DFT results

- ZnRu3Si2 (No. 123): HSE06 (remark: doubtful: it includes the strain energy of another functional's geometry) formation energy from the elements -0.64 eV/atom
- MgCaGe (No. 129): PBEsol K_0 48 GPa
- Pd4VHf5 (No. 65): PBEsol K_0 140 GPa
- SiGe (Fmmm): MS2 mean atomic volume 22.6 Å^3/atom
- Cd5STe4 (No. 119): vdW-DF-cx (remark: doubtful: it includes the strain energy of another functional's geometry) formation energy from the elements -0.37 eV/atom
- Cu2AgPt (No. 99): PBEsol elastic constant C13 167.0 GPa, elastic constant C33 180.9 GPa, elastic constant C44 93.11 GPa, isotropically averaged Drude plasma energy 6.822 eV, intraband plasma energy for polarisation parallel to the basal plane 6.983 eV, intraband plasma frequency ω_p (E ∥ c) 6.489 eV
- CoN (No. 216), at 6 GPa: vdW-DF mean atomic volume 9.8 Å^3/atom
- Ga5N2P3 (R3m): r2SCAN (remark: without LO-TO splitting) top zone-centre optical mode 637 cm-1
- perovskite RuYO3, +2.4% biaxial strain in the (010) plane, other dimensions held: MACE-MPA-0 (machine-learned potential) strain energy E_s 18.28 meV/atom, mean in-plane stress σ_∥ (positive = tensile) 9.829 GPa
- GaInP2 (No. 65): PBEsol min. optical phonon freq. at Γ (imag. as negative) 23.04 cm-1
- Mo2Ti3 (No. 139): LDA mean atomic volume 15.2 Å^3/atom
- PtBa2H4 (No. 139): BEEF-vdW elastic constant C33 55.76 GPa, elastic constant C44 4.53 GPa, polycrystalline Poisson's ratio ν (Hill average) 0.337, polycrystalline longitudinal sound velocity 2.747 km s⁻¹, aggregate shear-wave velocity V_S 1.362 km s⁻¹, θ_D from the mean sound velocity 173.2 K
- AlFe2Zr2 (No. 71), +3% uniaxial strain along [100]: HSE12 computed band-gap energy 0.00 eV
- TiIn3Sc3Se8 (No. 166): PET-OMAD-S+D3(BJ) (machine-learned potential) formation energy from the elements -1.15 eV/atom
- MgNi3S4 (P-43m), on the lattice of MnNi3S4: optB88-vdW N(E) within ~0.2 eV of E_F 0.870 states/eV per atom
- Ba2RuZnO6 (Fm-3m), -2% uniaxial strain along [111]: v2-sregTM (remark: not the ground state) N(E) within ~0.2 eV of E_F 0.498 states/eV per atom, spin polarization near the Fermi level 99.64 %, maximum site-projected spin moment 1.283 μB